Relaxed structures from a DFT study of Co substituting for Mo at the (211) twin boundary in C11b MoSi2

They can include metastable forms and reference structures, such as a clean host or a free molecule. Learned potentials proposed many of the starting structures, and made any amorphous part.

A periodic cell (CoMo53Si108), relaxed in r2SCAN with the first 27 atoms held:
162
Lattice="9.3072 3.9741 0 -2.8638 7.9482 0 0 0 25.7905" pbc="T T T"
Si 2.416 1.408 0
Mo 4.375 2.888 0
Si -0.39 4.099 0
Si 6.769 4.099 0
Si 4.564 5.382 0
Mo -0.637 6.862 0
Mo 6.523 6.862 0
Si 1.757 8.073 0
Si 6.712 9.357 0
Si 1.405 5.664 1.226
Si 8.564 5.664 1.226
Si 3.553 9.638 1.226
Mo 1.447 3.079 1.564
Mo 3.594 7.053 1.564
Mo 5.742 11.027 1.564
Si 3.587 4.451 1.991
Si -1.425 8.425 1.991
Si 5.735 8.425 1.991
Si 3.587 4.451 23.8
Si -1.425 8.425 23.8
Si 5.735 8.425 23.8
Mo 1.447 3.079 24.226
Mo 3.594 7.053 24.226
Mo 5.742 11.027 24.226
Si 1.405 5.664 24.564
Si 8.564 5.664 24.564
Si 3.553 9.638 24.564
Si 3.619 1.92 2.446
Si -1.393 5.894 2.447
Si 5.766 5.895 2.448
Mo 5.726 3.321 2.953
Mo 0.714 7.295 2.95
Mo 7.873 7.295 2.952
Si 0.7 4.712 3.427
Si 7.86 4.713 3.43
Si 2.849 8.687 3.428
Si 0.733 2.185 3.849
Si 2.882 6.159 3.849
Si 5.029 10.134 3.851
Mo 2.875 3.579 4.338
Mo -2.137 7.554 4.337
Mo 5.023 7.555 4.338
Si 5.02 4.99 4.837
Si 0.009 8.962 4.832
Si 7.166 8.964 4.835
Si 5.036 2.453 5.261
Si 0.024 6.425 5.256
Si 7.18 6.427 5.263
Mo 0.02 3.848 5.763
Mo 7.182 3.848 5.77
Mo 2.168 7.819 5.764
Si 0.018 1.267 6.222
Si 2.168 5.238 6.218
Si 4.314 9.215 6.227
Si 2.172 2.707 6.687
Si 4.317 6.683 6.693
Si 6.464 10.655 6.692
Mo 4.311 4.102 7.157
Mo -0.695 8.076 7.157
Mo 6.461 8.077 7.158
Si 1.453 9.471 7.65
Si -0.702 5.494 7.65
Si 6.457 5.498 7.662
Si -0.692 2.952 8.082
Si 6.476 2.965 8.091
Si 1.467 6.93 8.079
Mo 1.453 4.347 8.59
Mo 8.628 4.376 8.595
Mo 3.606 8.343 8.586
Si 1.469 1.765 9.043
Si 3.604 5.759 9.067
Si 5.747 9.749 9.072
Si 3.643 3.23 9.491
Si -1.375 7.213 9.474
Si 5.782 7.215 9.5
Mo -1.388 4.643 9.958
Mo 5.767 4.632 9.96
Mo 0.752 8.593 9.97
Si 0.71 6.036 10.461
Si 7.866 6.01 10.505
Si 2.871 10.008 10.469
Si 0.743 3.506 10.873
Si 2.896 7.468 10.928
Si 7.969 3.555 10.963
Co 0.894 0.841 11.186
Mo 2.863 4.85 11.339
Mo 5.046 8.862 11.356
Si 2.881 2.27 11.682
Si -2.076 6.289 11.678
Si 5.045 6.269 11.684
Si -0.262 2.451 12.731
Si -0.309 7.851 12.793
Si 4.667 3.836 12.944
Mo -0.069 5.03 12.859
Mo 6.99 5.093 12.936
Si 1.873 6.529 12.905
Mo 2.071 9.024 12.893
Si 4.001 10.544 12.884
Si 6.843 7.815 13.022
Si 2.851 2.284 14.093
Si -2.182 6.251 14.08
Si 4.981 6.26 14.129
Mo 0.682 0.875 14.373
Mo 2.818 4.867 14.469
Mo 4.946 8.85 14.468
Si 0.67 3.475 14.828
Si 7.837 3.508 14.877
Si 2.83 7.47 14.894
Si 0.66 6.023 15.325
Si 7.807 6.033 15.297
Si 2.799 10.004 15.341
Mo -1.451 4.625 15.8
Mo 5.703 4.628 15.841
Mo 0.695 8.603 15.83
Si 3.571 3.229 16.31
Si -1.428 7.202 16.288
Si 5.72 7.21 16.316
Si 1.397 1.783 16.705
Si 3.546 5.761 16.744
Si 5.695 9.739 16.732
Mo 1.4 4.362 17.209
Mo 8.576 4.37 17.199
Mo 3.552 8.341 17.229
Si -0.732 2.958 17.7
Si 6.427 2.959 17.714
Si 1.414 6.928 17.713
Si -0.744 5.494 18.132
Si 6.418 5.496 18.141
Si 1.402 9.469 18.138
Mo 4.272 4.101 18.642
Mo -0.74 8.075 18.629
Mo 6.426 8.078 18.635
Si 2.129 2.707 19.095
Si 4.279 6.681 19.106
Si 6.429 10.657 19.098
Si -0.017 1.267 19.562
Si 2.127 5.237 19.564
Si 4.278 9.214 19.57
Mo -0.014 3.844 20.029
Mo 7.149 3.846 20.03
Mo 2.134 7.817 20.035
Si 5.006 2.45 20.531
Si -0.006 6.425 20.528
Si 7.156 6.425 20.531
Si 4.994 4.989 20.956
Si -0.019 8.963 20.951
Si 7.142 8.964 20.954
Mo 2.853 3.578 21.454
Mo -2.158 7.554 21.454
Mo 5.004 7.554 21.455
Si 0.715 2.184 21.939
Si 2.862 6.158 21.94
Si 5.012 10.133 21.941
Si 0.685 4.712 22.361
Si 7.845 4.713 22.363
Si 2.832 8.686 22.363
Mo 5.713 3.32 22.841
Mo 0.7 7.293 22.841
Mo 7.861 7.293 22.841
Si 3.607 1.919 23.337
Si -1.403 5.894 23.338
Si 5.756 5.893 23.339

A periodic cell (CoMo53Si108, net moment 1.7 μB), relaxed in r2SCAN with the first 27 atoms held:
162
Lattice="9.3072 3.9741 0 -2.8638 7.9482 0 0 0 25.7905" pbc="T T T"
Si 2.416 1.408 0
Mo 4.375 2.888 0
Si -0.39 4.099 0
Si 6.769 4.099 0
Si 4.564 5.382 0
Mo -0.637 6.862 0
Mo 6.523 6.862 0
Si 1.757 8.073 0
Si 6.712 9.357 0
Si 1.405 5.664 1.226
Si 8.564 5.664 1.226
Si 3.553 9.638 1.226
Mo 1.447 3.079 1.564
Mo 3.594 7.053 1.564
Mo 5.742 11.027 1.564
Si 3.587 4.451 1.991
Si -1.425 8.425 1.991
Si 5.735 8.425 1.991
Si 3.587 4.451 23.8
Si -1.425 8.425 23.8
Si 5.735 8.425 23.8
Mo 1.447 3.079 24.226
Mo 3.594 7.053 24.226
Mo 5.742 11.027 24.226
Si 1.405 5.664 24.564
Si 8.564 5.664 24.564
Si 3.553 9.638 24.564
Si 3.615 1.918 2.44
Si -1.397 5.893 2.444
Si 5.763 5.893 2.443
Mo 5.72 3.319 2.949
Mo 0.707 7.292 2.947
Mo 7.868 7.293 2.949
Si 0.692 4.71 3.422
Si 7.854 4.711 3.425
Si 2.841 8.684 3.422
Si 0.724 2.184 3.846
Si 2.874 6.157 3.842
Si 5.023 10.132 3.845
Mo 2.866 3.579 4.333
Mo -2.143 7.554 4.34
Mo 5.015 7.552 4.333
Si 5.009 4.987 4.827
Si -0.001 8.963 4.821
Si 7.156 8.961 4.831
Si 5.024 2.45 5.25
Si 0.013 6.421 5.251
Si 7.168 6.422 5.255
Mo 0.005 3.844 5.759
Mo 7.164 3.844 5.756
Mo 2.154 7.814 5.753
Si 0.001 1.264 6.218
Si 2.148 5.236 6.213
Si 4.3 9.212 6.208
Si 2.15 2.702 6.679
Si 4.301 6.676 6.68
Si 6.448 10.652 6.687
Mo 4.292 4.086 7.155
Mo -0.706 8.076 7.153
Mo 6.439 8.071 7.154
Si -0.72 5.493 7.644
Si 1.437 9.46 7.61
Si 6.444 5.488 7.65
Si -0.707 2.951 8.076
Si 6.459 2.952 8.071
Si 1.439 6.938 8.073
Mo 1.446 4.358 8.578
Mo 8.605 4.364 8.571
Mo 3.571 8.337 8.565
Si 1.44 1.767 9.049
Si 3.579 5.766 9.05
Si 5.734 9.734 9.058
Si 3.613 3.246 9.467
Si -1.363 7.216 9.483
Si 5.76 7.204 9.486
Co 0.756 8.593 9.795
Mo -1.404 4.632 9.948
Mo 5.731 4.611 9.948
Si 0.694 6.016 10.455
Si 7.846 6.025 10.456
Si 2.801 9.974 10.456
Si 0.735 3.477 10.917
Si 7.872 3.484 10.901
Si 2.841 7.472 10.884
Mo 0.719 0.874 11.337
Mo 2.862 4.849 11.318
Mo 4.984 8.834 11.325
Si 2.953 2.142 11.573
Si -2.106 6.267 11.681
Si 5.036 6.254 11.681
Si -0.263 2.572 12.894
Si 4.683 3.837 12.923
Mo -0.074 5.072 12.889
Mo 7.094 5.059 12.887
Si 1.881 6.551 12.871
Si 6.831 7.826 12.9
Mo 2.078 9.048 12.92
Si 4.038 10.519 12.894
Si -0.341 7.824 13.012
Si 2.886 2.297 14.105
Si -2.15 6.264 14.115
Si 5.022 6.262 14.105
Mo 0.682 0.907 14.469
Mo 2.831 4.872 14.454
Mo 4.988 8.844 14.461
Si 0.699 3.502 14.89
Si 7.86 3.5 14.89
Si 2.849 7.462 14.889
Si 0.67 6.031 15.335
Si 7.827 6.034 15.341
Si 2.823 9.999 15.335
Mo -1.435 4.632 15.834
Mo 5.723 4.628 15.828
Mo 0.71 8.598 15.825
Si 3.591 3.236 16.315
Si -1.422 7.21 16.321
Si 5.74 7.209 16.313
Si 1.416 1.794 16.743
Si 3.563 5.763 16.738
Si 5.709 9.739 16.742
Mo 1.423 4.37 17.226
Mo 8.58 4.371 17.227
Mo 3.569 8.344 17.224
Si -0.72 2.961 17.721
Si 6.439 2.96 17.72
Si 1.428 6.935 17.719
Si -0.731 5.498 18.147
Si 6.427 5.498 18.146
Si 1.416 9.471 18.147
Mo 4.287 4.104 18.642
Mo -0.725 8.079 18.644
Mo 6.433 8.079 18.643
Si 2.142 2.71 19.109
Si 4.29 6.683 19.108
Si 6.437 10.658 19.109
Si -0.009 1.268 19.576
Si 2.14 5.242 19.575
Si 4.287 9.216 19.575
Mo -0.004 3.847 20.038
Mo 7.155 3.847 20.038
Mo 2.144 7.821 20.038
Si 5.014 2.453 20.537
Si 0.003 6.427 20.537
Si 7.162 6.427 20.537
Si 5.001 4.991 20.961
Si -0.01 8.965 20.961
Si 7.149 8.965 20.961
Mo 2.861 3.581 21.459
Mo -2.151 7.555 21.459
Mo 5.008 7.555 21.459
Si 0.72 2.186 21.944
Si 2.868 6.16 21.945
Si 5.016 10.134 21.944
Si 0.689 4.714 22.367
Si 7.848 4.714 22.367
Si 2.837 8.688 22.367
Mo 5.716 3.321 22.845
Mo 0.705 7.295 22.845
Mo 7.864 7.295 22.845
Si 3.612 1.92 23.344
Si -1.4 5.894 23.344
Si 5.759 5.894 23.344

A periodic cell (CoMo53Si108, net moment 0.7 μB), relaxed in r2SCAN with the first 27 atoms held:
162
Lattice="9.3072 3.9741 0 -2.8638 7.9482 0 0 0 25.7905" pbc="T T T"
Si 2.416 1.408 0
Mo 4.375 2.888 0
Si -0.39 4.099 0
Si 6.769 4.099 0
Si 4.564 5.382 0
Mo -0.637 6.862 0
Mo 6.523 6.862 0
Si 1.757 8.073 0
Si 6.712 9.357 0
Si 1.405 5.664 1.226
Si 8.564 5.664 1.226
Si 3.553 9.638 1.226
Mo 1.447 3.079 1.564
Mo 3.594 7.053 1.564
Mo 5.742 11.027 1.564
Si 3.587 4.451 1.991
Si -1.425 8.425 1.991
Si 5.735 8.425 1.991
Si 3.587 4.451 23.8
Si -1.425 8.425 23.8
Si 5.735 8.425 23.8
Mo 1.447 3.079 24.226
Mo 3.594 7.053 24.226
Mo 5.742 11.027 24.226
Si 1.405 5.664 24.564
Si 8.564 5.664 24.564
Si 3.553 9.638 24.564
Si 3.614 1.919 2.449
Si -1.398 5.894 2.448
Si 5.761 5.893 2.448
Mo 5.719 3.32 2.947
Mo 0.708 7.295 2.947
Mo 7.867 7.294 2.947
Si 0.693 4.713 3.426
Si 7.853 4.713 3.427
Si 2.841 8.687 3.427
Si 0.725 2.184 3.85
Si 2.873 6.158 3.849
Si 5.02 10.132 3.85
Mo 2.866 3.579 4.334
Mo -2.145 7.554 4.335
Mo 5.013 7.553 4.333
Si 5.006 4.988 4.835
Si -0.003 8.964 4.835
Si 7.155 8.963 4.832
Si 5.021 2.451 5.259
Si 0.011 6.425 5.258
Si 7.169 6.423 5.257
Mo 0.004 3.844 5.755
Mo 7.162 3.843 5.757
Mo 2.152 7.819 5.757
Si 0 1.265 6.225
Si 2.148 5.24 6.222
Si 4.296 9.213 6.221
Si 2.152 2.708 6.687
Si 4.301 6.68 6.686
Si 6.449 10.655 6.686
Mo 6.443 8.074 7.146
Mo 4.297 4.102 7.156
Mo -0.713 8.079 7.156
Si -0.719 5.496 7.649
Si 6.439 5.489 7.653
Si 1.431 9.473 7.655
Si -0.709 2.955 8.074
Si 6.454 2.958 8.083
Si 1.442 6.932 8.08
Mo 1.435 4.368 8.567
Mo 8.59 4.365 8.571
Mo 3.583 8.339 8.574
Si 5.727 9.741 9.045
Si 1.426 1.79 9.056
Si 3.574 5.762 9.064
Si 3.598 3.232 9.507
Si -1.41 7.206 9.483
Si 5.762 7.198 9.474
Mo -1.421 4.624 9.947
Mo 5.732 4.614 9.976
Mo 0.725 8.6 9.97
Si 0.683 6.026 10.446
Si 2.838 9.979 10.443
Si 7.848 6.015 10.459
Si 0.72 3.493 10.913
Si 2.873 7.49 10.932
Si 7.871 3.471 10.955
Mo 0.707 0.888 11.331
Mo 2.835 4.882 11.345
Mo 5.046 8.827 11.308
Si 2.874 2.286 11.72
Si -2.122 6.253 11.674
Si 5.056 6.293 11.687
Si -0.279 2.56 12.895
Si 4.707 3.971 12.898
Mo 7.099 5.026 12.895
Mo -0.074 5.062 12.895
Si 1.835 6.601 12.895
Si -0.343 7.821 12.896
Si 6.847 7.807 12.896
Co 1.873 8.909 12.901
Si 3.836 10.387 12.894
Si 2.869 2.286 14.073
Si -2.126 6.251 14.116
Si 5.053 6.293 14.103
Mo 2.832 4.882 14.446
Mo 0.704 0.887 14.46
Mo 5.042 8.826 14.482
Si 7.868 3.469 14.836
Si 0.717 3.492 14.878
Si 2.869 7.488 14.861
Si 0.68 6.025 15.345
Si 7.846 6.014 15.332
Si 2.834 9.977 15.345
Mo -1.424 4.623 15.842
Mo 5.729 4.613 15.813
Mo 0.722 8.599 15.821
Si 3.595 3.231 16.285
Si -1.412 7.205 16.307
Si 5.76 7.197 16.316
Si 1.424 1.789 16.735
Si 3.572 5.761 16.727
Si 5.724 9.74 16.744
Mo 1.433 4.367 17.224
Mo 8.588 4.364 17.219
Mo 3.58 8.338 17.216
Si -0.711 2.954 17.716
Si 6.451 2.958 17.707
Si 1.439 6.931 17.711
Si -0.721 5.495 18.142
Si 6.437 5.489 18.137
Si 1.429 9.472 18.136
Mo 4.295 4.101 18.634
Mo -0.715 8.079 18.635
Mo 6.442 8.073 18.644
Si 2.15 2.708 19.103
Si 4.299 6.679 19.104
Si 6.447 10.654 19.104
Si -0.002 1.264 19.565
Si 2.147 5.239 19.569
Si 4.295 9.212 19.569
Mo 0.002 3.844 20.036
Mo 7.161 3.842 20.033
Mo 2.151 7.818 20.033
Si 5.02 2.45 20.531
Si 0.009 6.425 20.532
Si 7.168 6.423 20.533
Si 5.005 4.988 20.955
Si -0.005 8.964 20.956
Si 7.154 8.963 20.958
Mo 2.865 3.579 21.456
Mo -2.146 7.554 21.456
Mo 5.012 7.552 21.457
Si 0.724 2.184 21.941
Si 2.872 6.158 21.941
Si 5.02 10.132 21.941
Si 0.693 4.713 22.364
Si 7.852 4.712 22.363
Si 2.84 8.687 22.363
Mo 5.719 3.32 22.843
Mo 0.708 7.294 22.843
Mo 7.867 7.294 22.843
Si 3.614 1.919 23.341
Si -1.398 5.894 23.342
Si 5.761 5.893 23.342

A slab (CoMo53Si108), relaxed in r2SCAN with the first 27 atoms held:
162
Lattice="9.3072 3.9741 0 -2.8638 7.9482 0 0 0 37.88" pbc="T T F"
Si 3.594 4.459 16.245
Si -1.418 8.433 16.245
Si 5.742 8.433 16.245
Mo 1.453 3.088 16.674
Mo 3.601 7.062 16.674
Mo 5.749 11.036 16.674
Si 1.408 5.668 17.004
Si 8.568 5.668 17.004
Si 3.556 9.642 17.004
Si 2.414 1.414 18.241
Mo 4.373 2.893 18.238
Si -0.395 4.103 18.222
Si 6.764 4.103 18.222
Si 4.562 5.388 18.241
Mo -0.639 6.867 18.238
Mo 6.521 6.867 18.238
Si 1.752 8.077 18.222
Si 6.71 9.362 18.241
Si 1.387 5.667 19.472
Si 8.547 5.667 19.472
Si 3.535 9.641 19.472
Mo 1.431 3.083 19.799
Mo 3.579 7.056 19.799
Mo 5.727 11.031 19.799
Si 3.576 4.454 20.228
Si -1.435 8.428 20.228
Si 5.724 8.428 20.228
Si 4.779 6.321 6.47
Si 2.527 2.194 6.572
Si -2.326 6.505 6.58
Mo 2.804 4.772 6.96
Mo 5.002 8.844 6.966
Co 0.686 0.846 7.311
Si 0.627 3.453 7.38
Si 7.848 3.574 7.365
Si 2.834 7.479 7.374
Si 0.759 5.982 7.823
Si 7.935 5.981 7.816
Si 2.904 9.965 7.822
Mo 5.755 4.649 8.281
Mo -1.427 4.674 8.275
Mo 0.728 8.599 8.304
Si 5.747 7.208 8.648
Si 3.607 3.214 8.664
Si -1.387 7.206 8.753
Si 1.435 1.802 9.248
Si 3.569 5.76 9.176
Si 5.717 9.754 9.209
Mo 1.419 4.356 9.71
Mo 8.588 4.371 9.734
Mo 3.584 8.338 9.708
Si 6.451 2.97 10.147
Si -0.723 2.97 10.159
Si 1.445 6.931 10.158
Si -0.714 5.502 10.59
Si 6.438 5.511 10.575
Si 1.434 9.48 10.581
Mo 4.302 4.107 11.074
Mo -0.701 8.085 11.099
Mo 6.453 8.086 11.081
Si 4.307 6.684 11.549
Si 2.165 2.714 11.568
Si 6.456 10.66 11.565
Si 0.006 1.281 12.03
Si 2.155 5.25 12.022
Si 4.299 9.225 12.02
Mo 0.007 3.853 12.502
Mo 7.163 3.853 12.499
Mo 2.159 7.824 12.498
Si 5.031 2.458 12.979
Si 0.019 6.43 12.987
Si 7.173 6.431 12.982
Si 5.013 4.997 13.395
Si 0.006 8.97 13.409
Si 7.161 8.97 13.401
Mo 2.876 3.588 13.907
Mo -2.137 7.562 13.912
Mo 5.023 7.562 13.904
Si 0.732 2.193 14.392
Si 2.881 6.168 14.388
Si 5.027 10.142 14.389
Si 0.698 4.722 14.81
Si 7.857 4.722 14.808
Si 2.847 8.697 14.807
Mo 5.724 3.33 15.3
Mo 0.715 7.304 15.301
Mo 7.873 7.304 15.3
Si 3.621 1.927 15.792
Si -1.393 5.902 15.79
Si 5.766 5.902 15.788
Si 3.602 1.923 20.686
Si -1.41 5.898 20.686
Si 5.75 5.897 20.686
Mo 5.707 3.325 21.182
Mo 0.696 7.299 21.182
Mo 7.855 7.299 21.182
Si 0.68 4.717 21.666
Si 7.839 4.716 21.666
Si 2.828 8.691 21.666
Si 0.713 2.186 22.085
Si 2.861 6.16 22.085
Si 5.009 10.134 22.085
Mo 2.853 3.582 22.562
Mo -2.159 7.556 22.562
Mo 5.001 7.556 22.562
Si 4.992 4.995 23.072
Si -0.02 8.969 23.072
Si 7.14 8.969 23.072
Si 5.009 2.453 23.489
Si -0.002 6.427 23.489
Si 7.157 6.427 23.489
Mo -0.009 3.848 23.986
Mo 7.151 3.848 23.986
Mo 2.139 7.822 23.986
Si -0.012 1.27 24.459
Si 2.136 5.244 24.459
Si 4.284 9.218 24.459
Si 2.135 2.707 24.927
Si 4.283 6.681 24.927
Si 6.431 10.655 24.926
Mo 4.28 4.104 25.375
Mo -0.731 8.078 25.375
Mo 6.428 8.078 25.375
Si -0.726 5.504 25.856
Si 6.434 5.504 25.856
Si 1.422 9.478 25.856
Si -0.725 2.959 26.327
Si 6.434 2.959 26.327
Si 1.423 6.933 26.327
Mo 1.423 4.36 26.794
Mo 8.583 4.36 26.794
Mo 3.571 8.334 26.794
Si 1.41 1.784 27.301
Si 3.558 5.758 27.301
Si 5.706 9.732 27.301
Si 3.563 3.217 27.734
Si -1.449 7.191 27.734
Si 5.711 7.191 27.734
Mo -1.454 4.617 28.161
Mo 5.706 4.617 28.161
Mo 0.694 8.591 28.161
Si 0.687 6.024 28.678
Si 7.846 6.024 28.678
Si 2.835 9.998 28.678
Si 0.721 3.472 29.203
Si 7.88 3.472 29.203
Si 2.868 7.446 29.203
Mo 0.697 0.913 29.584
Mo 2.845 4.887 29.584
Mo 4.992 8.861 29.584
Si 2.868 2.254 30.057
Si -2.144 6.228 30.057
Si 5.016 6.228 30.057
Si 4.951 3.744 30.501
Si -0.06 7.718 30.501
Si 7.099 7.718 30.501
Mo -0.049 5.077 30.896
Mo 7.11 5.077 30.896
Mo 2.099 9.051 30.896
Si -0.203 2.609 31.382
Si 1.945 6.583 31.382
Si 4.093 10.557 31.382
